## Sr$_2$Ir$_2$GaGe (space group P4mm, tetragonal)
DFT-HSE06 results
computed energy gap: 0.00 eV

## CeRh$_2$Sn$_2$ (space group P4/nmm, tetragonal), (100) slab, 4.4 Å thick
DFT-PBEsol results
computed energy gap: 0.00 eV

## CdS (space group P42/mnm)
DFT-HSE06 results
computed energy gap: 2.00 eV
observed: CdS (phase not stated): band gap 2.42 eV (direct, bulk)

## Ti$_3$Ta (space group Imm2, orthorhombic), (100) slab, 5.6 Å thick
DFT-PBEsol results
computed energy gap: 0.00 eV
observed: bulk Ti3Ta (phase not stated): band gap 0 eV (a metal, no gap)

## GaAl$_4$PAs$_4$ (space group Imm2, orthorhombic), (100) slab, 6.0 Å thick
DFT-HSE06 results
computed energy gap: 0.99 eV

## GdPt$_2$Si$_2$ (space group P4/nmm, tetragonal), (100) slab, 6.3 Å thick
BEEF-vdW results
computed energy gap: 0.00 eV

## CdHgS$_2$, (100) slab, ~10 Å thick ({110} of the parent cubic lattice), outermost S replaced by Se
sX-LDA results
computed energy gap: 1.46 eV

## NiAgSe3 (space group C2/m), (010) surface, 11.6 Å film
DFT-HSE06 results
computed energy gap: 0.00 eV